Computed values

r2SCAN with spin–orbit coupling gives C17H13N3O2S (P-1) a r2SCAN gap with SOC of 2.54 eV. r2SCAN with spin–orbit coupling predicts that monoclinic C10H4N2S4 (P21/c, #14) has a r2SCAN gap with SOC of 2.44 eV. r2SCAN with spin–orbit coupling predicts that RbLiSnSe3 (P21/m) has a r2SCAN gap with SOC of 1.07 eV. r2SCAN with spin–orbit coupling gives tetragonal RaSr3Br8 (I4/mmm, #139) a r2SCAN gap with SOC of 4.80 eV. r2SCAN with spin–orbit coupling gives monoclinic Rb5H4At (C2/m, #12) a r2SCAN gap with SOC of 3.23 eV. r2SCAN with spin–orbit coupling predicts that orthorhombic NaGaCl4 (P212121, #19) has a r2SCAN gap with SOC of 5.03 eV. r2SCAN with spin–orbit coupling gives β-Li2SO4 (P21/c, #14) a r2SCAN gap with SOC of 6.93 eV. r2SCAN with spin–orbit coupling gives trigonal CsTlThCl6 (P-31c, #163) a r2SCAN gap with SOC of 4.10 eV. r2SCAN with spin–orbit coupling gives orthorhombic CsKCuSb (Cmcm, #63) a r2SCAN gap with SOC of 0.82 eV. r2SCAN with spin–orbit coupling gives SrMg3SnN4 (I41/a) a r2SCAN gap with SOC of 1.97 eV. r2SCAN with spin–orbit coupling predicts that triclinic NaGaSn2F8 (P-1, #2) has a r2SCAN gap with SOC of 3.56 eV. r2SCAN with spin–orbit coupling predicts that monoclinic C3H16N6O2S3 (C2/c, #15) has a r2SCAN gap with SOC of 4.01 eV.